InGaZnO4 (space group P2/m), Hg on Ga's site, with its cations ordered, in its lowest form at each charge / DD-r²SCAN (remark: not checked against measurements) / transition level above valence band (0/-1): 1.68 eV / pressure coefficient of the transition level's height above the valence band (0/-1): 8 meV/GPa / pressure coefficient of the transition level's depth below the conduction band (0/-1): 15 meV/GPa